Computed values

compound; case; method; remark; vacuum level with the adsorbate relative to that of the adsorbate-free surface [eV]
amorphous InGaZnO4 with a surface OH density of 6.9 nm⁻²; adsorbed product of the step O-H* + O-HfCl3* → (O)2HfCl2* + HCl (earlier: HfCl4 binds at O-H and loses Cl as HCl), adsorbed at an areal density of 0.86/nm²; r²SCAN on r²SCAN+rVV10 geometries; "one small patch, and a learned potential made the glass; the surface is metastable, as it has a lower form; the product may have lower forms"; 1.13
amorphous SiO2 with a surface OH density of 4.1 nm⁻²; adsorbed product of the step O-H* + SiH2(NEt2)2 → O-SiH2(NEt2)* + HNEt2, adsorbed at an areal density of 0.69/nm²; r²SCAN on r²SCAN+rVV10 geometries; "one small patch, and a learned potential made the glass; the surface is metastable, as it has a lower form; the product may have lower forms"; -0.15